DFT results

* Te (P3121), Cl substituting for Te, 1 in 27: SevenNet-l3i5 (machine-learned potential) substitutional energy -0.58 eV
* cristobalite-type boron phosphate (I-4, No. 82), Sn-for-P substitution (Sn_P), 1 out of 5: PBEsol substitutional energy 6.14 eV
* Mo6IrPt (Pm-3), Ag substituting for Pt, 1 in 4: PET-OMAD-S (machine-learned potential) substitutional energy 1.97 eV
* NbWSe4 (P-6m2), Mo substituting for W, 1 in 4: PBE+D3(BJ) substitutional energy -0.39 eV
* tungsten diselenide, Mo-for-W substitution (Mo_W) in a sheet, 1 out of 12: PBEsol substitutional energy -0.39 eV
* MgRh6P4 (P-6m2), O substituting for P (9-fold site), 1 in 12: PBE (remark: doubtful: it includes the strain energy of another functional's geometry) substitutional energy 2.72 eV
* In2S3 (R-3c), Hg substituting for In, 1 in 12: PBE (remark: doubtful: it includes the strain energy of another functional's geometry) substitutional energy 2.41 eV
* ordered InTe0.5Se0.5, As-for-Te substitution (As_Te) in a sheet, 1 out of 9: r2SCAN (remark: doubtful: it includes the strain energy of another functional's geometry) substitutional energy 1.47 eV
* nickel disilicide (Fm-3m, No. 225), Sb-for-Si substitution (Sb_Si), 1 out of 16: PET-MAD-S 1.6 (machine-learned potential) substitutional energy 2.26 eV
* Si4C3Ge (Amm2), As substituting for Ge, 1 in 4: r2SCAN substitutional energy -0.66 eV
* ordered MoSe1.5Te0.5 (P3m1, No. 156), Bi-for-Se substitution (Bi_Se) (site 3 of 3), biaxial ε∥ = -1.5% on (0001), doping level 1/12: PET-OMat-S+D3(BJ) (machine-learned potential) substitutional energy 1.72 eV
* fluorite-type cobalt disilicide (Fm-3m, No. 225), Cu-for-Co substitution (Cu_Co), 1 out of 8: r2SCAN substitutional energy 1.20 eV